Formula, Space group, Method, Result
V3Fe, Fm-3m, r2SCAN, local magnetic moment on Fe 1.73 μ_B
MgBrCl, C2/m, HSE06, calculated band-gap energy 6.03 eV
CaCuO2, "C2/m, no. 12", r2SCAN+U, volume per atom 12.1 Å³/atom
Ta3Mo5, "P2/m, no. 10", r2SCAN, calculated SOC-corrected band gap 0.00 eV
In5Ga4Sn, Cm, r2SCAN, In 5s partial density of states at the Fermi level per eV per In atom 0.092; In 5p partial density of states at the Fermi level per eV per In atom 0.27; Ga 4s partial density of states at the Fermi level per eV per Ga atom 0.080; Ga 4p partial density of states at the Fermi level per eV per Ga atom 0.30; Sn 5s partial density of states at the Fermi level per eV per Sn atom 0.064; Sn 5p partial density of states at the Fermi level per eV per Sn atom 0.42
AgRhF4, "P21/c, no. 14", r2SCAN, shear modulus 24.2 GPa; elastic modulus (E) 64.6 GPa; Poisson coefficient 0.33; mass density 6.05 g/cc; incompressibility K 57.3 GPa; universal anisotropy 2.4
Sc2Cr4Si5, "Ibam, no. 72", r2SCAN, volume per atom 13.8 Å³/atom
La3TaPd12, P4/mmm, r2SCAN, B_0 135 GPa
TiNb4B6, "Cmmm, no. 65", r2SCAN, L* (CIELAB colour) 76; colour parameter a* 2; CIE b* 3; metric chroma C*_ab 3
Pt6Al2B, "Fm-3m, no. 225", r2SCAN, shortest Pt–B distance 2.06 Å; shortest Pt–Al distance 2.84 Å
Ni6Ir2Ga, "P-1, no. 2", r2SCAN, net magnetization 0.46 μ_B/atom
LiUBr6, "C2, no. 5", r2SCAN+rVV10, largest spin magnetic moment in an atom-centered sphere 1.20 μ_B